Computed values

* Li2Pd (space group R-3m), spin-orbit: if heavy: r2SCAN resistivity at 300 K of a square wire 8 nm wide in r2SCAN, with any correction for spin-orbit coupling 9.9 μΩ cm
* MgAg3 (space group P6_3/mmc), spin-orbit: if heavy: r2SCAN resistivity at 300 K of a square wire 8 nm wide in r2SCAN, with any correction for spin-orbit coupling 13.9 μΩ cm
* Y3RhO (space group Pnma), spin-orbit: if heavy: r2SCAN resistivity at 300 K of a square wire 8 nm wide in r2SCAN, with any correction for spin-orbit coupling 224.9 μΩ cm
* MgZr3N4 (space group I4/mmm), spin-orbit: if heavy: r2SCAN resistivity at 300 K of a square wire 8 nm wide in r2SCAN, with any correction for spin-orbit coupling 25.4 μΩ cm
* Na4Ag3Al10Si4 (space group I4/mmm), spin-orbit: if heavy: r2SCAN resistivity at 300 K of a square wire 8 nm wide in r2SCAN, with any correction for spin-orbit coupling 29.2 μΩ cm
* Sc3Zr2N5 (space group C2/m), spin-orbit: if heavy: r2SCAN resistivity at 300 K of a square wire 8 nm wide in r2SCAN, with any correction for spin-orbit coupling 27.2 μΩ cm
* Sc7O8 (space group Fm-3m), spin-orbit: if heavy: r2SCAN resistivity at 300 K of a square wire 8 nm wide in r2SCAN, with any correction for spin-orbit coupling 42.1 μΩ cm
* Zr6SiB11 (space group P-62m), spin-orbit: if heavy: r2SCAN resistivity at 300 K of a square wire 8 nm wide in r2SCAN, with any correction for spin-orbit coupling 23.3 μΩ cm
* Na4Cl (space group R-3m), spin-orbit: if heavy: r2SCAN resistivity at 300 K of a square wire 8 nm wide in r2SCAN, with any correction for spin-orbit coupling 20.4 μΩ cm
* CaNiAl4As2 (space group R-3m), spin-orbit: if heavy: r2SCAN resistivity at 300 K of a square wire 8 nm wide in r2SCAN, with any correction for spin-orbit coupling 41.4 μΩ cm
* CaGe (space group Cmcm), spin-orbit: if heavy: r2SCAN resistivity at 300 K of a square wire 8 nm wide in r2SCAN, with any correction for spin-orbit coupling 42.9 μΩ cm
* L12 TiAl3: r2SCAN resistivity at 300 K of a square wire 8 nm wide in r2SCAN, with any correction for spin-orbit coupling 22.6 μΩ cm, Drude lifetime of the electrons at 300 K in r2SCAN, with any correction for spin-orbit coupling 12.5 fs, phonon-limited resistivity at 77 K by Ziman's formula in r2SCAN, with any correction for spin-orbit coupling 0.86 μΩ cm, plasma energy in r2SCAN, with any correction for spin-orbit coupling 6.02 eV, rise of the phonon-limited resistivity with temperature at 300 K in r2SCAN, with any correction for spin-orbit coupling 0.408 % per K, ratio of the highest to the lowest resistivity by direction in r2SCAN, with any correction for spin-orbit coupling 1.00